Computed values

[r2SCAN meta-GGA] Fe₃GaHfSc (P-3m1): ΔE_f = -0.3 eV atom⁻¹
[GGA-PBE] AcAuZn (P6₃/mmc): ΔE_f = -0.7 eV atom⁻¹